Li4PbO4 (Cmcm) | PBE | density 4.87 g/cm³ | energy above competing phases -34 meV/atom | cohesive energy 4.04 eV/atom; vs expt.: density 4.98 g/cm³ (orthorhombic)
TlNbSe₂ (thallium niobium selenide) (P6̄m2) | r²SCAN | bulk modulus 61 GPa
BaHgTl intermetallic (P6₃/mmc) | r²SCAN | computed band gap 0.00 eV
RbScSiO4 (I-4), compare: mixture | LDA against the same mixture | energy in LDA above the mixture of its competing phases 75 meV per atom
Fe₆CuInH₂ (iron copper indium hydride) (Fm3̄m) | r²SCAN | density 8.09 g/cm³ | energy above competing phases 115 meV/atom | cohesive energy 3.79 eV/atom | states at Fermi level 0.45 per eV per atom
Ca₂ScRuO₆ (calcium scandium ruthenium oxide) (P2₁/c) | r²SCAN | formation energy -2.77 eV/atom
AgAuIn2Se4 (Pc) | HSE06 | computed band gap 1.76 eV
AlB2-type uranium diboride | PBE | net magnetic moment 0.00 μB/atom
WCoSi (tungsten cobalt silicide) (Imma) | r²SCAN | bulk modulus 307 GPa
Sr₂La₂Fe₄O₁₁ (strontium lanthanum iron oxide) (Amm2) | PBE+U | net magnetic moment 0.00 μB/atom
double perovskite Sr₂MgOsO₆ | r²SCAN | formation energy -2.47 eV/atom
NaLaAu₄O₈ (sodium lanthanum gold oxide) (I4̄) | r²SCAN | volume 13.6 Å³/atom